Calculated properties

## ScNbSe2Te2 [#31]
optB88-vdW results
average volume per atom: 28 Å³/atom

## (0 1 0)-oriented Zr3RuW2Si3 surface [#38], 18.3-Å-thick slab
r²SCAN results
electron work function: 3.9 eV

## (1 0 0)-oriented BAl2As2Sb surface [#44], 7.8-Å-thick slab
GGA-PBEsol results
conduction band minimum below the vacuum level: 4.6 eV

## Ta3NbC3 [R3m], P substituting for C (site 2 of 3), 1 in 12
GGA-PBEsol results
substitution energy E_sub: 2.0 eV

## Rh2Al9, slab model of the (001) surface, thickness t ≈ 9 Å
GGA-PBEsol results
a: 6.319 Å
unit-cell edge length b: 6.417 Å
mean NN distance: 2.472 Å
out-of-plane distance between the outermost atoms: 8.100 Å

## WMo3Te8 [#25]
r²SCAN results
calculated width of the largest electronic gap close to EF: 0.909 eV
calculated E_gap (HOMO-LUMO): 0.909 eV

## AlFeP2S6, free-standing 2D crystal
RPBE results
magnetic moment: 0.3 μ_B/atom

## (1 0 0)-oriented In2AlAs3 surface [#119], 6.3-Å-thick slab
r²SCAN results
conduction band minimum below the vacuum level: 4.6 eV